First-principles data

alpha-pentalithium gallate / r2SCAN meta-GGA / average on-site force constant of Li 87 N/m / average on-site force constant of Ga 389 N/m / average on-site force constant of O 194 N/m